First-principles data

Task: estimate the DFT-PBEsol result for Ga4N3 [C2/m] (carriers: holes, per-atom: 0.05).
Answer: superconducting temperature with 0.05 holes per atom 4.3 K, superconducting temperature by anisotropic theory with 0.05 holes per atom 4.2 K, electron-phonon coupling λ with 0.05 holes per atom 0.57 and logarithmic mean energy of the phonons that couple with 0.05 holes per atom 20.8 meV